Computed values

According to CAM-B3LYP, SrAl4O7 (C2/c) has a calculated maximum gap around the Fermi energy of 8.721 eV and a calculated ε(lowest unoccupied) − ε(highest occupied) of 8.721 eV. As measured, SrAl4O7 (C2/c) has an optical gap of 5.11 eV (powder, doped with 15% Dy3+, combustion synthesis, UV absorption).